First-principles data

- Mo3GeSi5 in I4mm, under biaxial strain of -1% in the (110) plane: r²SCAN density of states within about 0.2 eV of the Fermi energy 0.071 states/eV per atom, ΔE vs. the undeformed cell 4.828 meV per atom, ⟨σ_∥⟩ (tension positive) -5.756 GPa
- In2TiFCl4 in P4/mmm: LDA (remark: doubtful: it includes the strain energy of another functional's geometry) heat of formation -1.76 eV per atom
- LiNaBi2S4 in P2/m, on the lattice of LiNaBi2Se4: DSH calculated band-gap energy 2.08 eV
- Pt2RuAl4 in R3m, on the lattice of Ni2RuAl4: GGA-PBEsol (remark: doubtful: the average over energy may be far from the value at the Fermi level itself, and can even change the other way) density of states within about 0.2 eV of the Fermi energy 0.548 states/eV per atom
- Ga2Al2P3Sb in Cm: GGA-PBEsol volume 22.2 Å³/atom
- RbScTe2 in R-3m: AM05 (remark: without LO-TO splitting) highest Γ-point phonon frequency 231 cm^-1
- CoIn2SiO6 in R3: r²SCAN volume 10.6 Å³/atom
- Mn2Pt5Co in P3m1, under biaxial strain of +3% in the (0001) plane: GGA-PBEsol density of states within about 0.2 eV of the Fermi energy 1.212 states/eV per atom, spin polarization around the Fermi energy 25.39 %, highest spin magnetic moment among all atomic sites 3.638 μB, ⟨σ_∥⟩ (tension positive) 8.377 GPa
- TiCu4 in I4/m: PET-OMat-S (machine-learned potential) incompressibility 137 GPa
- ZrSn3S7Te in P3m1: r2SCAN+rVV10 density of states within about 0.4 eV of the Fermi energy 0.170 states/eV per atom
- Hf3TaSe8 in R-3m: LDA reflectivity R(λ = 589 nm) 41.94 %, refractive index n (λ = 589 nm) 2.488, 589 nm extinction coefficient 2.231, refractive index n (λ = 193 nm) 2.083, 193 nm extinction coefficient 2.163
- ordered Ge1.5Si1.5N4 in R3, uniaxial strain ε = -1.5% along [0001]: LDA CBM effective mass 0.55 mₑ
- GeGa4STe6 in P-3m1: rev-vdW-DF2 volume 26.0 Å³/atom
- Ti6CuRhPt4 in Fmmm: r²SCAN density of states within about 0.4 eV of the Fermi energy 1.002 states/eV per atom
- InScBrI3 in P1, fixed AuScBrI3 cell: r2SCAN0+SOC calculated band-gap energy 2.45 eV
- BaSrCa2Sb2O in I4mm: SevenNet-l3i5 (machine-learned potential) incompressibility 42 GPa